Calculated properties

When Zn substituting for Ga (site 1 of 3) in In2Ga5Sb7 in I-4m2 (1 in 10) is calculated with HSE06, the substitution energy is 0.61 eV.